Task: estimate the r²SCAN on HSE06 geometries result for a Ti-for-Hf substitution neighboring a H interstitial in ordered Hf₀.₅Zr₀.₅O₂ [Pc] (polar orthorhombic phase, Hf and Zr in alternate (001) planes, charge -2, spin 1/2, about C1 symmetry, nucleus: Zr with 7 O at 2.05 to 2.25 Å, 3.42 Å from the atom with the most spin) (remark: not checked against measurements).
Answer: quadrupole coupling eQVzz/h of ⁹¹Zr -20.8 MHz